Simulation summary

- gallium arsenide (GaAs), O_As-As_Ga associate, minimum-energy configuration at every charge state: DD-r2SCAN relaxation volume ΔV_rel of the +1 charge state, Fermi energy at the valence band edge -15.5 Å^3, relaxation volume (charge state +1, electron reservoir at the CBM) 2.7 Å^3, change in formation energy per unit tensile biaxial strain in the (001) plane for charge state +1 with the Fermi level at the valence band maximum 83 meV/%, dE_f/dε for uniaxial stress ∥ [110] (ε > 0 in tension, q = +1, E_F = E_VBM, min. over orientations) -27 meV/%, strain coefficient of the formation energy (tension positive) for uniaxial loading along [110] with free lateral relaxation, most positive over orientations, charge +1, Fermi level at E_V 108 meV/%
- Cl adsorbed on free-standing single-layer h-BN: dielectric-dependent range-separated hybrid r2SCAN (remark: the conduction band edge is a weakly bound state; such values missed their lab check) donor ionization energy (+/0) 6.87 eV, (0/-) defect level below the bottom of the conduction band 4.29 eV
- amorphous InGaZnO₄ (a-InGaZnO₄), O atom (of a hydroxyl; neighbours Ga at 2.15 Å (which has 3 O), In at 2.30 Å (5 O), In at 2.40 Å (6 O); H at 0.973 Å; 0.97 Å from the defect) at interstitial H (charge -1; as a hydroxyl; nearest metals In at 2.5 Å, Ga at 2.6 Å, Ga at 2.7 Å, In at 2.8 Å and Ga at 2.9 Å): LAK on r2SCAN geometries (remark: such values missed their lab check; a learned potential made the glass; metals trap two of the electrons, and in HSE06 such forms are almost never as stable as charge +1) ¹⁷O quadrupole coupling constant (C_Q) -5.41 MHz, electric field gradient asymmetry parameter 0.35
- β-Ga2O3 (space group C2/m), Li on Ga's site, on the Ga site with 4 O neighbours at a mean 1.84 Å, net spin 3 μB at charge +1 and 2 μB at charge 0, in a metastable form at charge 0: DD-r2SCAN (remark: the spin is unsure; such values missed their lab check) energy released on relaxing charge state +1 from the equilibrium geometry of charge state 0 to its own 1.35 eV, Huang–Rhys factor on the q = +1 potential energy surface, starting from the q = 0 structure 32, ħω_eff, charge state q = +1, along the +1/0 configuration coordinate 38 meV, energy released on relaxing charge state 0 from the equilibrium geometry of charge state +1 to its own 1.32 eV, Huang–Rhys factor on the q = 0 potential energy surface, starting from the q = +1 structure 28, ħω_eff, charge state q = 0, along the +1/0 configuration coordinate 42 meV
- alpha-quartz SiO2 (space group P3221), B on Si's site next to interstitial H, charge 0: r²SCAN QTAIM charge of a single Si atom 3.1 Å away from the defect centre 3.23 e, QTAIM charge of a single O atom 3.3 Å away from the defect centre -1.62 e, QTAIM charge of a single Si atom 3.5 Å away from the defect centre 3.23 e, QTAIM charge of a single O atom 3.5 Å away from the defect centre -1.62 e, QTAIM charge of a single O atom 3.7 Å away from the defect centre -1.62 e, QTAIM charge of a single O atom 3.9 Å away from the defect centre -1.62 e
- W(110) whose terrace holds 5.3 Cl atoms per nm², etch step *WO2 + *Cl → WO2Cl(g) (the W is an adatom, and takes Cl from the terrace), 1.13 nm² surface cell: transition-state theory on RPBE//r2SCAN+rVV10 (remark: not checked against measurements; the products lie above the transition state) decimal logarithm of the rate constant for surmounting the barrier (s⁻¹) at T = 25 °C -1.1, decimal logarithm of the rate constant for surmounting the barrier (s⁻¹) at T = 250 °C 5.0, decimal logarithm of the rate constant for surmounting the barrier (s⁻¹) at T = 600 °C 8.2
- amorphous In-Ga-O with In:Ga = 1:1, O atom (bonded to 1 In and 2 Ga at 1.81 to 2.21 Å), defect-free, melt-quenched sample 4: r2SCAN with semicore states (remark: such values missed their lab check; a learned potential made the glass) ¹⁷O quadrupole coupling constant (C_Q) 4.92 MHz
- osmium (Os) (space group P6₃/mmc, hexagonal), freestanding NW (wire axis ∥ [2-1-10], D = 0.63 nm), periodic cell containing 6 atoms: r²SCAN (remark: its moments are unsure; another spin state competes) highest atom-resolved magnetic moment 0.00 μB
- surface reaction CH₂NH₂_ads → CH₂_ads + NH₂_ads over Ru(10-15): RPBE//rev-vdW-DF2 energy barrier for the surface reaction from the adsorbed initial state 1.07 eV
- alpha-Al2O3 (space group R-3c), Cu on Al's site, charge -1, spin 1/2, about C1 symmetry: DD-PBE0 on HSE06 geometries spin population summed over all Al atoms 0.00 electrons, spin population summed over all Cu atoms 0.82 electrons, spin population summed over all O atoms 0.18 electrons
- monoclinic HfO2 (space group P21/c), C on O's site, on the O site with 3 Hf neighbours at a mean 2.08 Å, net spin 1 μB at charge +1 and 0 μB at charge 0, in a metastable form at charge 0: HISS (remark: it has rearranged away from the named sites; one charge is never the lowest (negative U); the host also self-traps holes; such values missed their lab check) vertical photoluminescence energy for hole capture at charge 0 2.54 eV, vertical photoionisation energy for hole release from charge state +1 5.59 eV
- clean RuAl(110) slab, Br atom (bonded to 2 Ru of the surface; one of 2 alike) of reacted Br2 (split into 2 × Br (on Ru)), adsorbed at a surface density of 1.00 × 10¹⁴ per cm²: r2SCAN on r2SCAN+rVV10 geometries (remark: other products may be lower) ground-state QTAIM charge of Br -0.42 e, q_Bader(Br) with the core hole (hole charge included) 0.00 e, Bader electrons gained by the adsorbate upon core-hole creation (overestimates the charge transfer) 0.62
- Si3N4, recoiling N atom, β-Si3N4 structure, on a threefold axis, bonded to 3 Si, 182-atom cell at 0 K, kicked along [0.03 -0.27 0.24 1], 41° from pointing at a bonded neighbour, on a line that passes 0.9 Å from the N atom 2.7 Å ahead, one trajectory after a recoil of 17.2 eV: r2SCAN molecular dynamics final number of nitrogen vacancies (V_N) 1, final number of silicon vacancies (V_Si) 0.00, number of displaced atoms remaining (interstitial, off-site or antisite) 3, like-atom replacement count 0.00, final PKA displacement 2.0 angstrom
- hcp Ru(0001) / 7 atomic planes of N-terminated WC-type TaN(0001) / hcp Ru(0001) junction, written from the bottom layer up, lattice-matched with 16:13:16 surface cells, strains up to 1.4%, close-packed rows misoriented by 14° at the lower interface and 14° at the upper: PBEsol + Landauer transport (remark: the same calculation in r2SCAN missed its lab check on sharp joins of pure metals; an idealized interface) area-specific resistance 8.56 fΩ m², average electron reflection coefficient 93.5 %, Landauer conductance divided by cross-sectional area 0.1092 ×10¹⁵ S/m²
- aqueous [HfCl6]²⁻, octahedral, singlet: ωB97M-V/SMD//B3LYP-D4 with no outer waters Hf IAO atomic charge 1.09 e, average IAO charge per Cl ligand -0.52 e
- interstitial H near the interface of Hf0.5Zr0.5O2/SiO2 on Si(001), 1.5 Å into the amorphous Hf0.5Zr0.5O2 from interface 3, the second interface of SiO2 with Hf0.5Zr0.5O2, bonded to 1 O at charge +1, bonded to 1 Hf at charge -1: HSE (remark: one site in one model; one charge is only metastable; this method missed its lab check; includes rebonding) ΔQ between the relaxed geometries of charge states +1 and 0 4.3 amu^½ Å